## Al2GaPAs2 (space group Cm), under biaxial strain of -2.25% in the (001) plane, other dimensions fixed
GFN1-xTB (tight binding) results
E_strain: 11.36 meV/atom
mean biaxial stress (tension positive): -3.876 GPa

## NiPt3Si4 (space group Pm), (001) biaxial strain, ε = +2%
PET-OMAD-S (machine-learned potential) results
E_strain: 9.120 meV/atom
mean biaxial stress (tension positive): 5.029 GPa